Computed values

laurionite-type HPbOBr, (100) surface, thickness t = 3.6 Å by LAK (remark: doubtful: it includes the strain energy of another functional's geometry) -> surface energy per unit area 0.36 J m⁻²
ZrPtSi2 in Pmn21, (010) surface, 11.5 Å film by MACE-MPA-0 (machine-learned potential) -> surface energy per unit area 1.72 J m⁻²
CsRbI2 in R-3m, (11-20) surface, thickness t = 5.4 Å by MACE-MPA-0 (machine-learned potential) -> surface energy per unit area 0.15 J m⁻²
fcc Pd, (110) surface, thickness t = 21.9 Å by LDA (remark: doubtful: it includes the strain energy of another functional's geometry) -> surface energy per unit area 2.32 J m⁻² [measured: Pd (fcc, Fm-3m): mean surface energy = 2.1 J/m²]
InAl2P3 in P3m1, (11-20) surface, thickness t = 8.0 Å by PBE -> surface energy per unit area 0.72 J m⁻²
CuZnO2 in P3m1, (11-20) surface, thickness t = 6.4 Å by PBE+U (remark: doubtful: it includes the strain energy of another functional's geometry) -> surface energy per unit area 0.88 J m⁻²
Pb2TeSe in Pmc21, (110) surface, 16.1 Å film by r2SCAN (remark: doubtful: it includes the strain energy of another functional's geometry) -> surface energy per unit area 0.12 J m⁻²
ScAlN2 in P3m1, (11-20) surface, thickness t = 10.0 Å by MACE-MPA-0 (machine-learned potential) -> surface energy per unit area 1.36 J m⁻²
Ga3AlAs4 in R3m, (11-20) surface, thickness t = 4.0 Å by r2SCAN (remark: doubtful: it includes the strain energy of another functional's geometry) -> surface energy per unit area 0.60 J m⁻²
Al2AsP in P3m1, (11-20) surface, thickness t = 5.9 Å by LDA -> surface energy per unit area 0.95 J m⁻²
ZrNb3 in Cmmm, (010) surface, 9.6 Å film by PBEsol -> surface energy per unit area 1.97 J m⁻²
GaAlN2 in R3m, (11-20) surface, thickness t = 6.3 Å by PET-OMat-S (machine-learned potential) -> surface energy per unit area 1.98 J m⁻²
FeB-type HfSi, (010) surface, thickness t = 5.7 Å by PET-MAD-S 1.6 (machine-learned potential) -> surface energy per unit area 2.02 J m⁻²
hcp Fe in P63/mmc, (11-20) surface, 4.9 Å film by EAM (force field) -> surface energy per unit area 1.71 J m⁻² [measured: Fe (bcc, Im-3m): mean surface energy = 2.1 J/m²]
MgCd3Se2Te2 in P3m1, (11-20) surface, thickness t = 11.3 Å by PBEsol (remark: doubtful: it includes the strain energy of another functional's geometry) -> surface energy per unit area 0.33 J m⁻²
Ti2VCN2 in P-3m1, (10-10) surface, thickness t = 10.4 Å by PBE (remark: doubtful) -> surface energy per unit area 2.56 J m⁻²
Tl2VCS in P-6m2, (11-20) surface, thickness t = 6.9 Å by PBEsol -> surface energy per unit area 0.30 J m⁻²
Rh3Te4 in C2/m, (001) surface, thickness t = 11.8 Å by CHGNet 0.3.0 (machine-learned potential) -> surface energy per unit area 0.49 J m⁻²
PdNi3GeSi in P21/m, (010) surface, 7.5 Å film by LDA -> surface energy per unit area 2.28 J m⁻²
Sn3SeTe2 in P-3m1, (10-10) surface, thickness t = 3.8 Å by LDA (remark: doubtful: it includes the strain energy of another functional's geometry) -> surface energy per unit area 0.62 J m⁻²
bcc Ta, (110) surface, thickness t = 11.6 Å by PET-MAD-S 1.6 (machine-learned potential) -> surface energy per unit area 2.51 J m⁻² [measured: Ta (Im-3m): mean surface energy = 2.5 J/m² (solid at melting point)]
monoclinic WP2, (110) surface, thickness t = 11.6 Å by CHGNet 0.3.0 (machine-learned potential) -> surface energy per unit area 0.60 J m⁻²
Si2CGe in P3m1, (11-20) surface, 3.4 Å film by MS2 (remark: doubtful: it includes the strain energy of another functional's geometry) -> surface energy per unit area 0.50 J m⁻²
GaSb in P4/mmm, (110) surface, thickness t = 11.6 Å by PBEsol+D3(BJ) (remark: doubtful: it includes the strain energy of another functional's geometry) -> surface energy per unit area 0.79 J m⁻²